Simulation summary

When aluminium chromate [Pbcn, No. 60] is calculated with r2SCAN meta-GGA, the formation energy is -2.18 eV per atom.

When W2O7 [R3, No. 146] is calculated with r2SCAN meta-GGA, the formation energy is -2.03 eV per atom.